Task: estimate the r2SCAN result for Ga<sub>2</sub>WTi<sub>2</sub> (space group P4/mbm).
Answer: mean Ti Bader volume 10.5 Å3, mean W Bader volume 22.0 Å3 and mean Ga Bader volume 17.4 Å3